Calculated properties

[r²SCAN] Pd4GeAs3 [Pm]: shear modulus = 30 GPa, modulus of elasticity in tension = 84 GPa
[r2SCAN+rVV10] Pb2Bi2S5 [Pnma]: density ρ = 7.08 g/cm³, energy relative to competing phases = 23 meV per atom, energy of cohesion = 3.49 eV/atom [experiment: density 7.12 g/cm³ (cosalite, calculated from unit cell, X-ray)]
[HSE06] Mn5O8 [C2/m]: calculated smallest valence-to-conduction band separation at the same k-point = 2.66 eV, density ρ = 4.94 g/cm³, energy relative to competing phases = 19 meV per atom [experiment: density 4.85 g/cm³ (monoclinic, 293 K)]
[r²SCAN] Nb15RuN16 [Cm], treated as non-magnetic: atomic volume = 10.7 Å^3/atom
[HSE06] TlP5 [Pmc21]: calculated smallest valence-to-conduction band separation at the same k-point = 1.88 eV, calculated band gap in the presence of spin-orbit coupling = 1.68 eV
[r2SCAN+rVV10] PtICl [P-1]: shear modulus = 5 GPa, modulus of elasticity in tension = 14 GPa
[RPBE] Pd13Te2 [P-1], (113) facet, slab: large: energy of adsorption of OOH (GGA-RPBE) = 4.085 eV
[r2SCAN+rVV10] XeF7I [I4/m]: E_f = -1.43 eV/atom
[HSE06] NiBa3O4 [R-3c]: calculated smallest valence-to-conduction band separation at the same k-point = 3.64 eV, density ρ = 6.01 g/cm³, energy relative to competing phases = 13 meV per atom
[r²SCAN] MnCd15Si16N32 [P1]: K0 = 191 GPa
[r²SCAN] C54 TiSi2 [Fddd], dilute Se solute: ΔH_sol(Se on Si site) = 0.12 eV, solution energy of Se on the Si site at saturation = 1.35 eV, volume change per Se atom substituting for Si = 3.2 Å³, Se–vacancy binding energy for Se on the Si site = 0.75 eV
[HSE06+D3] GaHg2AgTe4 [I-42m]: calculated smallest valence-to-conduction band separation at the same k-point = 0.73 eV, calculated band gap in the presence of spin-orbit coupling = 0.45 eV, density ρ = 7.23 g/cm³, energy relative to competing phases = 3 meV per atom